When an In atom (neighbours O at 2.09, 2.09, 2.13 and 2.13 Å; nearest metal Zn at 3.16 Å; 1.95 Å from the defect) at an O vacancy (charge +1; the missing O was bonded to 2 In and 1 Ga; nearest metals Ga at 1.7 Å, In at 2.0 Å, In at 2.3 Å, Ga at 3.3 Å and Zn at 3.8 Å) in amorphous InGaZnO4 of low density (4.75 g/cm³) is calculated with LAK on r2SCAN geometries (remark: not checked against measurements; a learned potential made the glass; the isotropic part lacks core polarization; this form is never the stable one in HSE06), the ¹¹⁵In Fermi contact hyperfine coupling is 1057 MHz, the ¹¹⁵In hyperfine interaction along the principal axis of weakest coupling is 1009 MHz, the ¹¹⁵In hyperfine interaction along the principal axis of second-strongest coupling is 1016 MHz and the A_max(¹¹⁵In) (hyperfine principal value of largest magnitude) is 1147 MHz.